DFT results

Crystal & Symmetry & System & Functional & Remark & Result \\
\hline
an isolated pair of neutral Cu and In atoms & - & lowest electronic state found, the interaction energy over the bare nuclei's repulsion & scalar-relativistic r²SCAN & not checked against measurements & screening function of the repulsive pair potential at 2.2 Å -0.000205 \\
α-cristobalite SiO$_2$(101) slab bearing 4.9 single silanols (≡Si-OH) per square nanometer of surface & - & gain peak (mostly the torsion of OH bonded to Si) in the infrared difference spectrum (after less before, reacting groups only, field normal to the surface, 20 cm-1 line width) of the step O-H* + SiMe2(NMe2)2 → O-SiMe2(NMe2)* + HNMe2, 1.6 nm² per periodic cell & r²SCAN+rVV10 & such values missed their lab check in r2SCAN+rVV10; the product may have lower forms & harmonic frequency ω 1066 cm-1 \\
gaseous AlH2(nPr) & - & name: dihydrido(propyl)aluminium & binary-encounter-Bethe (BEB) theory on Hartree-Fock orbitals with an ωB97M-V threshold & not checked against measurements & maximum total electron-impact ionization cross section 12.2 Å²; electron energy at which the ionization cross section peaks 68 eV \\
octafluorocyclobutane adsorbed on Ge(100)-(2×1), with one Cl on each dimer atom & - & molecular adsorbate, areal density 0.78 nm⁻² & r²SCAN+rVV10 & - & slab deformation energy 0.00 eV; adsorbate preparation energy 0.00 eV; interaction energy of the deformed adsorbate and surface -0.25 eV; nonlocal correlation contribution to the adsorption energy (dispersion) -0.20 eV \\
CuAl2 & I4/mcm & Cl migration by the interstitial mechanism, in the fastest direction, along [001], under 1 bar each of HCl and H2, as if the solution stayed dilute and no compound formed & r²SCAN + harmonic transition-state theory & not checked against measurements & log10 P (permeability in atoms/m/s, T = 100 °C) -27.8; log10 P (permeability in atoms/m/s, T = 400 °C) -7.7; log10 P (permeability in atoms/m/s, T = 800 °C) 1.7 \\
clean (111) surface of copper & - & reaction [C6H6N]* + HfCpCl3 → Cl* + [C6H6N]Hf(C5H5)Cl2 (HfCpCl3 = trichloro(cyclopentadienyl)hafnium) at a full inhibitor layer of aniline (bound by aniline → C6H6N* + ½ H2; 5.4 per nm²), in-plane cell area 1.48 nm² & optB88-vdW//r²SCAN+rVV10 & not checked against measurements; a surface atom is drawn up, over an unknown barrier; the separated products may be too high & overall energy change of reaction from isolated reactants to isolated products 1.43 eV \\
monoclinic InGaZnO$_4$ & P2/m & Hf-O pair (Hf$_{In}$–O$_{i}$), defect of net charge +1 at the In position 2.17–2.23 Å from 6 O and the O position 1.94 Å from 1 Ga and 2.21–2.23 Å from 3 In, row-wise Ga/Zn order & r2SCAN meta-GGA & - & Bader charge of one O atom 1.1 Å from the defect center -0.70 e; Bader charge of one O atom 2.1 Å from the defect center -0.70 e; 2-atom average of the O net atomic charge (Bader) at 2.2 Å from the defect center -1.30 e; 2-atom average of the O net atomic charge (Bader) at 2.3 Å from the defect center -1.30 e; Bader charge of one Ga atom 3.0 Å from the defect center 1.96 e; 2-atom average of the O net atomic charge (Bader) at 3.1 Å from the defect center -1.29 e \\
CH$_2$F$_2$(ads) on β-Si$_3$N$_4$(0001), surface termination 6.0 NH$_2$/nm² + 6.0 NH/nm² & - & molecular adsorbate, areal density 0.67 nm⁻² & rev-vdW-DF2//r²SCAN+rVV10 & not checked against measurements & ΔE$_{ads}$ (negative means binding) -0.30 eV \\
CHCHC adsorbed on the Si-terminated Mo$_3$Si(110) surface & - & - & r²SCAN+rVV10//rev-vdW-DF2 & the same calculation in rev-vdW-DF2 missed its lab check & formation energy with CH$_4$(g) and H$_2$(g) as reference states 3.63 eV \\
aqueous [Au(C3H4N2)(OH)] & - & linear, singlet, ligand bound by 1 ring N, protonated at ring N; ligand, in any protonation state: pyrazole & B3LYP-D4/C-PCM with no outer waters & - & r(Au–N_ring) 2.029 angstrom; Au–O distance to the hydroxido ligand 2.007 angstrom \\
non-crystalline In–Ga–Zn oxide with [In]:[Ga]:[Zn] = 5:1:3 & - & quenched, defect-free, sample ID 3 & LAK ΔSCF on r²SCAN geometries & such values missed their lab check; a learned potential made the glass & shift in the average binding-energy separation (O 1s minus In 3d) with respect to crystalline In$_2$O$_3$ -0.01 eV; average O 1s − Ga 2p core-level binding energy difference minus that of crystalline β-Ga$_2$O$_3$ -0.25 eV; shift in the average binding-energy separation (O 1s minus Zn 2p) with respect to crystalline ZnO -0.37 eV \\
atomic F adsorbed on AlN(10-10), with one OH on each top Al and one H on each top N & - & coverage 1.08 per nm² & RPBE-D3//r²SCAN+rVV10 & not checked against measurements; the surface is metastable, as it has a lower form; a bond of the surface opens & ΔE$_{ads}$ (negative means binding) -1.81 eV; adsorption energy relative to ½ F$_2$ -0.83 eV \\
0°-aligned MoS$_2$ bilayer undergoing interlayer slip from AbA-BcB to AbA-CaC stacking & - & P = 8 GPa along the layer normal, ABC notation starting at the bottom, uppercase for anion sites & DFT-LDA & not checked against measurements & shear DW energy (FK model) 2.029 eV/nm; line energy of a tensile domain wall in the Frenkel-Kontorova model 3.266 eV/nm; domain wall width w$_{tensile}$ (FK model) 3.01 nm \\
a free-standing (011) film of 8 cation layers cut from monoclinic (P21/c) Hf0.5Zr0.5O2 & - & Hf and Zr in alternate planes, at -3% biaxial strain, bare & r²SCAN+rVV10 & not checked against measurements & average metal–oxygen bond distance for O bonded to 2 cations on the side with the lower vacuum level 1.99 angstrom; Bader charge averaged over O sites bound to 2 cations on the face of lower vacuum level -1.24 e; average metal–oxygen bond distance for O bonded to 3 cations on the side with the lower vacuum level 2.11 angstrom; Bader charge averaged over O sites bound to 3 cations on the face of lower vacuum level -1.32 e \\
gaseous ReF & - & name: rhenium monofluoride & PBE0-D3(BJ)//ωB97X-D3(BJ) & not checked against measurements & vertical detachment energy of the anion 1.54 eV \\
clean (0001) surface of ruthenium & - & reaction CoCp(CO)2 → C7H4CoO2* + H* (by C-H scission; CoCp(CO)2 = dicarbonyl(cyclopentadienyl)cobalt) at a full inhibitor layer of butanethiol (bound by BuSH → C4H9S* + ½ H2; 5.7 per nm²), surface cell area 1.57 nm², p = 10 Pa & transition-state theory on optB88-vdW//r²SCAN+rVV10 & not checked against measurements; a higher saddle may lie on the way; an unconfirmed saddle; assumes that the H is carried off; the inhibitors move aside, over an unknown barrier; with estimated vibrations & log10 of net reaction events per site per second at 150 °C, disregarding competing reactions -33.9; log10 of net reaction events per site per second at 250 °C, disregarding competing reactions -27.8; log10 of net reaction events per site per second at 350 °C, disregarding competing reactions -23.5 \\
gas-phase dissociative ionization e⁻ + AlMe2(AsH3) → AlMe(AsH3)⁺ + CH3 + 2 e⁻ & - & - & r²SCAN-D4//ωB97X-D3(BJ) & not checked against measurements & thermochemical reaction threshold ΔE(0 K) 8.74 eV \\
the gas-phase dissociative ionization e⁻ + Rh(thd)(CO) → Rh(CO) + thd⁺ (rearranged) + 2 e⁻ & - & thd: 2,2,6,6-tetramethyl-3,5-heptanedionato & B2GP-PLYP-D3(BJ)//ωB97X-D3(BJ) & not checked against measurements & thermochemical reaction threshold ΔE(0 K) 9.57 eV \\
non-crystalline In–Ga–Zn oxide with [In]:[Ga]:[Zn] = 4:2:3 & - & O atom (bonded to 3 In; 3.98 Å from the defect) at an O vacancy (charge +2; the missing O was bonded to 1 In, 1 Ga and 2 Zn; nearest metals Zn at 2.3 Å, Zn at 2.3 Å, Ga at 2.9 Å, Ga at 3.2 Å and In at 3.7 Å) & HSE06 on r²SCAN geometries & such values missed their lab check; a learned potential made the glass; includes a lasting rearrangement of the glass & ¹⁷O C_Q 6.19 MHz \\
SiF⁺ + I + 2e⁻ channel in electron ionization of gaseous SiFI & - & - & PBE0-D3(BJ)//ωB97X-D3(BJ) & not checked against measurements & thermochemical reaction threshold ΔE(0 K) 10.65 eV \\
transition state in the aqueous oxidation of the Si-Si bond of SiH2(SiH3)-SiH3 (a cluster model of silicon) by H2O2 with HCl & - & 3 further explicit waters, etchant at 1 mol/L, its parts already together, one-step oxidation; at this point: 2 Si-O bonds form, Si-Si breaks, O-O breaks and H transfer & ωB97M-V/SMD//B3LYP-D4 & - & Wiberg bond order between the central Si and the leaving Si 0.77; net atomic charge of the silicon centre from intrinsic atomic orbitals 0.24 e; IAO charge on the leaving Si 0.54 e; Wiberg bond index of the forming Si–O bond 0.15 \\
gaseous HfMe4 & - & name: tetramethylhafnium & PBE0-D3(BJ)//ωB97X-D3(BJ) & not checked against measurements; the ion is at best metastable & AEA -0.30 eV; vertical detachment energy of the anion 0.59 eV \\
pristine molybdenum (110) substrate & - & O atom (in C10H14CuO4; bonded to C, and to 2 Mo of the surface; O-C 1.45 Å, O-surface Mo 2.10 to 2.18 Å) of the adsorbed product of the step Cu(acac)2 → Cu(acac)* + acac*, 0.89 nm⁻² coverage & r²SCAN on r²SCAN+rVV10 geometries & the product may have lower forms & ground-state q$_{Bader}$(O) -1.13 e; Bader charge on O in the core-hole state, including the charge of the hole -0.74 e; ΔN$_{Bader}$ of the adsorbate (core-hole state minus ground state, overestimates charge transfer) 0.70 \\
monoclinic (P21/c) HfO2 with Ti on 6.25% of the cation sites & - & clamped to the polar phase's (111) plane at +2% biaxial strain, in its own lowest orientation, one quasi-random Hf30Ti2O64 cell & r2SCAN meta-GGA & not checked against measurements & ΔE relative to the polar Pca2_1 film -16.9 meV per formula unit \\